Calculated properties

Si(100)-(2×1):H, one H per surface dimer atom, reaction Si-H* + MnCp2 → Si-Mn(C5H5)* + CpH (ligand exchange on a hydrogen-ended surface), 1.18 nm² surface cell by r2SCAN+rVV10 → d(Mn-Si) of the new bond, product 2.44 angstrom